Simulation summary

Within MACE-MPA-0 (machine-learned potential), Fe3NiB4 [Cm] is found to have a heat of formation of -0.32 eV atom⁻¹.

Within DFT (PBE), ordered CdS₀.₆Te₀.₄ [I-4m2, tetragonal] is found to have a heat of formation of -0.54 eV atom⁻¹.

VZrN₂ [P4/mmm, tetragonal] was studied in PET-OMat-S (machine-learned potential), where its heat of formation equals -1.32 eV atom⁻¹.

Within DFT (PBEsol), AlGa₂AsSb₂ [P3m1, trigonal] is found to have a heat of formation of -0.19 eV atom⁻¹.